r2SCAN+rVV10 gives In2Se3(10-10) covered by GaSe(0001) (P63/mmc) a work per unit area to separate the interface into two free surfaces of 0.19 J/m2, a shortest interatomic distance across the interface of 3.55 Å and an interfacial dipole energy of -0.17 eV.